Calculated properties

[B2GP-PLYP-D3(BJ)//ωB97X-D3(BJ)] the gas-phase dissociative electron attachment e⁻ + InMe2(hfac) → InMe(hfac)⁻ + CH3, hfac: hexafluoroacetylacetonato (remark: not checked against measurements): thermochemical threshold energy at 0 K = 0.42 eV
[ωB97M-V//ωB97X-D3(BJ)] electron-induced cleavage of a free CrO2(OH) molecule into neutral CrO2, the OH⁺ fragment ion and 2 outgoing electrons (remark: not checked against measurements; the double hybrid and the other functionals disagree): thermochemical threshold energy at 0 K = 16.82 eV
[r2SCAN+rVV10 on rescaled r2SCAN geometries] RuSi [Pm-3m], C at a vacancy trap on the Si sublattice, C next to 1 Si and 4 Ru, including the vacancy's formation, C taken from diamond, removed Si referred to the pure element (remark: not checked against measurements): solution energy (without zero-point energy) = 3.06 eV
[HSE06 on r2SCAN geometries] amorphous 2:1:1 indium-gallium-zinc oxide, Zn atom (bonded to 4 O; 3.53 Å from the defect) at an O vacancy (charge 0; the missing O was bonded to 2 In, 1 Ga and 1 Zn; nearest metals Zn at 1.4 Å, In at 2.3 Å, In at 2.4 Å, Ga at 2.4 Å and Zn at 3.5 Å) (remark: such values missed their lab check; a learned potential made the glass; it may ionize in a larger cell): quadrupole coupling C_Q of ⁶⁷Zn = 21.1 MHz
[LAK ΔSCF on r2SCAN geometries] amorphous HfO2 layer contacted on both sides by W(110), O atom (bonded to 1 Hf at 2.04 Å and 3 W at 2.09 to 2.16 Å; 1.2 Å outside the electrode's outer plane) in a stack (remark: atoms' shifts narrowly missed their lab check; one small model of the interface; the stack has a lower, rebuilt form; the oxide's binding energies are probably too high): core-level O 1s binding energy (from the Fermi level, calibrated to one measured line) = 531.59 eV
[r2SCAN] amorphous indium-gallium oxide (2:1 In:Ga), In atom (bonded to 4 O and 1 H; to 6 O without the defect; 2.01 Å from the defect) at an O vacancy holding one H (charge +1; as H on metal; the missing O was bonded to 1 In and 2 Ga; nearest metals Ga at 2.1 Å, Ga at 2.5 Å, In at 3.1 Å, Ga at 3.2 Å and Ga at 3.6 Å) (remark: not checked against measurements; a learned potential made the glass; without the cell's charged background, about 0.2 eV higher per unit of positive charge; with the core hole its sign may differ): initial-state In 1s binding-energy shift (relative to its element's mean in the defect-free film) = 0.34 eV, initial-state In 1s binding-energy shift (relative to the same atom without the defect) = 0.44 eV
[HISS] O vacancy in the vicinity of the a-SiO2/a-Hf0.5Zr0.5O2 interface, 3.1 Å into the amorphous SiO2 from interface 1, at a site bonded to 2 Si (remark: one site in one model; a metastable level in HSE06; a nearby site is lower; a lower state of another sort isn't counted; the same calculation in HSE06 missed its lab check): transition level above valence band of amorphous Hf0.5Zr0.5O2 (+1/0) = 2.87 eV
[r2SCAN] amorphous indium-gallium oxide (3:1 In:Ga), In atom (bonded to 7 O at 2.11 to 2.60 Å), defect-free, quenched sample 1 (remark: such values missed their lab check, which had only other elements; a learned potential made the glass): quadrupole coupling C_Q of ¹¹⁵In = -159 MHz, field-gradient asymmetry η = 0.79
[scalar-relativistic PBE0] two-atom system of uncharged Te and Hg in free space, lowest electronic state found, classical scattering by the repulsive part of the potential, by centre-of-mass energy (remark: not checked against measurements): momentum-transfer cross section (at 100 eV) = 5.85 Å², momentum-transfer cross section (at 300 eV) = 3.91 Å², momentum-transfer cross section (at 1000 eV) = 2.29 Å², momentum-transfer cross section (at 3000 eV) = 1.28 Å²
[binary-encounter-Bethe (BEB) theory on Hartree-Fock orbitals with an ωB97M-V threshold] gaseous Ge(NCO)4, name: tetrakis(isocyanato)germane (remark: not checked against measurements): total electron-impact ionization cross section at 12 eV = 0.0636 Å², total electron-impact ionization cross section at 15 eV = 0.904 Å², total electron-impact ionization cross section at 20 eV = 3.25 Å², total electron-impact ionization cross section at 30 eV = 8.77 Å², total electron-impact ionization cross section at 50 eV = 14.5 Å², total electron-impact ionization cross section at 70 eV = 16.6 Å²
[optB88-vdW//rev-vdW-DF2] an adlayer of CH3 on Mo(321), 1.11 nm² cell: mean adsorption energy per adsorbate (negative if bound) (0.9 per nm²) = -2.76 eV, mean adsorption energy per adsorbate (negative if bound) (3.6 per nm²) = -2.66 eV, mean adsorption energy per adsorbate (negative if bound) (5.4 per nm²) = -2.55 eV, mean adsorption energy per adsorbate (negative if bound) (7.2 per nm²) = -2.51 eV, mean adsorption energy per adsorbate (negative if bound) (9.0 per nm²) = -2.35 eV, mean adsorption energy per adsorbate (negative if bound) (9.9 per nm²) = -2.22 eV
[r2SCAN+rVV10] TMS-capped α-cristobalite SiO2(101) (2.4 OTMS/nm², 2.4 OH/nm²), etch step (*O)Si(CH3)3 + HF(g) + HF(g) → *OH + HF(g) + SiF(CH3)3(g) (HF breaking the last Si-O back bond, with a second HF as the proton's relay), 1.63 nm² cell: zero-point correction to the activation barrier (from the adsorbed state) = -0.02 eV, zero-point correction to the transition-state energy (relative to the separated reactants) = 0.15 eV, zero-point correction to the co-adsorption energy of both molecules before reaction = 0.17 eV, zero-point correction to the reaction energy (from the separated reactants to the separated products) = 0.03 eV